First-principles data

[HISS] Ti6V6Mn2Cu [Fmmm, orthorhombic] (remark: doubtful: it includes the strain energy of another functional's geometry): energy of mixing from Ti2V2Mn and Ti2V2Cu in the I4/mmm structure = 24.09 meV/atom